Ru3Ta2Li [P4/mmm] / DFT-r2SCAN / states at the Fermi level per eV per atom of its element (Ta 5d): 0.18 / states at the Fermi level per eV per atom of its element (Ru 4d): 0.26